Computed values

r²SCAN gives SrSe2O5 (P-1) a r.m.s. amplitude of vibration of oxygen parallel to the a axis at 298 K of 0.125 Å, a b-axis RMS displacement of O at 298 K of 0.126 Å and an rms thermal displacement of O atoms parallel to c at 298 K of 0.129 Å.
r²SCAN gives Ca₂ZnMoO₆ (P2₁/c) a r.m.s. amplitude of vibration of molybdenum parallel to the a axis at 298 K of 0.063 Å, a b-axis RMS displacement of Mo at 298 K of 0.061 Å, an rms thermal displacement of Mo atoms parallel to c at 298 K of 0.061 Å, a r.m.s. amplitude of vibration of oxygen parallel to the a axis at 298 K of 0.085 Å, a b-axis RMS displacement of O at 298 K of 0.084 Å and an rms thermal displacement of O atoms parallel to c at 298 K of 0.085 Å.
r²SCAN predicts that AlB12C2 (Cm) has a r.m.s. amplitude of vibration of carbon parallel to the a axis at 298 K of 0.061 Å, a b-axis RMS displacement of C at 298 K of 0.051 Å and an rms thermal displacement of C atoms parallel to c at 298 K of 0.061 Å.
r²SCAN gives AlB2-type VB₂ an rms thermal displacement of V atoms parallel to c at 298 K of 0.048 Å, a square root of the mean-square displacement (MSD) of V along an axis normal to c at 298 K of 0.049 Å, an rms thermal displacement of B atoms parallel to c at 298 K of 0.063 Å and a square root of the mean-square displacement (MSD) of B along an axis normal to c at 298 K of 0.053 Å.
r²SCAN gives Ca4AsNSe (I4mm) an rms thermal displacement of Ca atoms parallel to c at 298 K of 0.107 Å, a square root of the mean-square displacement (MSD) of Ca along an axis normal to c at 298 K of 0.118 Å, an rms thermal displacement of As atoms parallel to c at 298 K of 0.080 Å, a square root of the mean-square displacement (MSD) of As along an axis normal to c at 298 K of 0.100 Å, an rms thermal displacement of N atoms parallel to c at 298 K of 0.100 Å and a square root of the mean-square displacement (MSD) of N along an axis normal to c at 298 K of 0.074 Å.
r²SCAN gives orthorhombic Li₄SnS₄ a r.m.s. amplitude of vibration of sulfur parallel to the a axis at 298 K of 0.120 Å, a b-axis RMS displacement of S at 298 K of 0.118 Å and an rms thermal displacement of S atoms parallel to c at 298 K of 0.119 Å.
r²SCAN gives ordered Mg₀.₁₂₅Zn₀.₈₇₅O (Cm) a r.m.s. amplitude of vibration of magnesium parallel to the a axis at 298 K of 0.085 Å, a b-axis RMS displacement of Mg at 298 K of 0.081 Å, an rms thermal displacement of Mg atoms parallel to c at 298 K of 0.083 Å, a r.m.s. amplitude of vibration of zinc parallel to the a axis at 298 K of 0.087 Å, a b-axis RMS displacement of Zn at 298 K of 0.086 Å and an rms thermal displacement of Zn atoms parallel to c at 298 K of 0.086 Å.
r²SCAN predicts that BaVO₂(PO₄) (P2₁/c) has a r.m.s. amplitude of vibration of phosphorus parallel to the a axis at 298 K of 0.097 Å, a b-axis RMS displacement of P at 298 K of 0.075 Å, an rms thermal displacement of P atoms parallel to c at 298 K of 0.076 Å, a r.m.s. amplitude of vibration of oxygen parallel to the a axis at 298 K of 0.116 Å, a b-axis RMS displacement of O at 298 K of 0.098 Å and an rms thermal displacement of O atoms parallel to c at 298 K of 0.105 Å.
r²SCAN predicts that CaZn₂F₆ (P3̄1m) has an rms thermal displacement of Ca atoms parallel to c at 298 K of 0.083 Å, a square root of the mean-square displacement (MSD) of Ca along an axis normal to c at 298 K of 0.096 Å, an rms thermal displacement of Zn atoms parallel to c at 298 K of 0.107 Å, a square root of the mean-square displacement (MSD) of Zn along an axis normal to c at 298 K of 0.087 Å, an rms thermal displacement of F atoms parallel to c at 298 K of 0.121 Å and a square root of the mean-square displacement (MSD) of F along an axis normal to c at 298 K of 0.112 Å.
r²SCAN predicts that ZnInAlO₄ (Cmcm) has a r.m.s. amplitude of vibration of zinc parallel to the a axis at 298 K of 0.103 Å, a b-axis RMS displacement of Zn at 298 K of 0.072 Å, an rms thermal displacement of Zn atoms parallel to c at 298 K of 0.075 Å, a r.m.s. amplitude of vibration of indium parallel to the a axis at 298 K of 0.070 Å, a b-axis RMS displacement of In at 298 K of 0.063 Å and an rms thermal displacement of In atoms parallel to c at 298 K of 0.058 Å.
r²SCAN predicts that NdAlGe2O7 (P21/c) has a r.m.s. amplitude of vibration of germanium parallel to the a axis at 298 K of 0.064 Å, a b-axis RMS displacement of Ge at 298 K of 0.054 Å, an rms thermal displacement of Ge atoms parallel to c at 298 K of 0.065 Å, a r.m.s. amplitude of vibration of oxygen parallel to the a axis at 298 K of 0.091 Å, a b-axis RMS displacement of O at 298 K of 0.074 Å and an rms thermal displacement of O atoms parallel to c at 298 K of 0.087 Å.
r²SCAN gives Al₂CS (P4̄m2) an rms thermal displacement of Al atoms parallel to c at 298 K of 0.071 Å, a square root of the mean-square displacement (MSD) of Al along an axis normal to c at 298 K of 0.070 Å, an rms thermal displacement of C atoms parallel to c at 298 K of 0.074 Å, a square root of the mean-square displacement (MSD) of C along an axis normal to c at 298 K of 0.069 Å, an rms thermal displacement of S atoms parallel to c at 298 K of 0.066 Å and a square root of the mean-square displacement (MSD) of S along an axis normal to c at 298 K of 0.072 Å.